DFT results

crystal	case	theory	remark	peak cross-section of the O K-edge absorption (1st of 3 peaks) [Mb]	peak cross-section of the O K-edge absorption (2nd of 3 peaks) [Mb]	peak cross-section of the O K-edge absorption (3rd of 3 peaks) [Mb]
amorphous InGaZnO4	O atom (neighbours Ga at 1.85 Å (which has 4 O), In at 2.13 Å (5 O), In at 2.22 Å (6 O)), defect-free, quenched sample 1, rearranged to a lower form, 1 eV broadening, energy scale calibrated to ZnO's measured peak	LAK with a full core hole on r2SCAN geometries	not checked against measurements; a learned potential made the glass	1.22	0.69	0.54